First-principles data

Calculations on In3AgPt2Y2La [No. 38] with r2SCAN yield a permittivity at 633 nm (ε1) of -2.7 and a permittivity at 633 nm (ε2) of 20. Calculations on SiAsH [No. 6] with r2SCAN+rVV10 yield an electron mass (along b) of 0.10 m_e, an electron mass (at 6° from the normal to the bc plane) of 0.62 m_e and an electron mass (at 6° from c) of 1.1 m_e. With r2SCAN, we obtain for Sc4CuAu2Ga intermetallic [No. 166] an absorption of a small sphere in water (400 to 700 nm) of 18 μm²/μm³ and an absorption of a small sphere in water (700 to 1350 nm) of 12 μm²/μm³. With r2SCAN, we obtain for TaCo2B3 [Pnma] a net spin moment (with spin-orbit coupling) of 1.71 μB per formula unit. Calculations on strontium calcium lead chloride (SrCaPbCl6) [No. 102] with r2SCAN+rVV10 yield a nearest neighbours (Ca–Cl) of 2.73 Å, a nearest neighbours (Sr–Cl) of 2.86 Å and a nearest neighbours (Pb–Cl) of 2.87 Å. With r2SCAN, we obtain for Mg3ZnAl intermetallic [No. 12] an absorption of a small sphere in water (400 to 700 nm) of 6.0 μm²/μm³ and an absorption of a small sphere in water (700 to 1350 nm) of 2.5 μm²/μm³. With r2SCAN, we obtain for Ba4SrGa5Sn intermetallic [No. 187] a formation energy of -0.61 eV per atom. With r2SCAN, we obtain for niobium palladium sulfide (Nb2Pd3S8) [No. 55] a nearest neighbours (Pd–S) of 2.33 Å and a nearest neighbours (Nb–S) of 2.43 Å. With r2SCAN+U, we obtain for barium copper rhodium fluoride (BaCu2RhF8) [No. 12] a mean Bader charge (Ba) of 1.76 e, a mean Bader charge (Cu) of 1.10 e, a mean Bader charge (Rh) of 1.64 e and a mean Bader charge (F) of -0.70 e. With r2SCAN, we obtain for Ta5NbW4 intermetallic [No. 123] a volume of 17.0 Å³ per atom. With r2SCAN, we obtain for zirconium cobalt germanide (Zr2Co3Ge) [No. 166] a resistivity times mean free path along worst axis of 18.3 ×10⁻¹⁶ Ω m². Calculations on Ag5Au6Sn intermetallic [No. 71] with r2SCAN yield a nearest neighbours (Ag–Au) of 2.85 Å and a nearest neighbours (Au–Sn) of 2.92 Å.